DFT results

Crystal; Case; Functional; Remark; Mean Br-Cu ICOHP for added Br bonded to 2 Cu [eV]; Mean BO(Br–Cu) by ICOBI, added Br bonded to 2 Cu
Br/Cu(110) with 11.2 Br atoms nm⁻² adsorbed on the originally clean surface; 0.72 nm² cell; r2SCAN+rVV10; "a rebuilt layer, which a real surface needn't reach; from a provisional projection"; -1.89; 0.29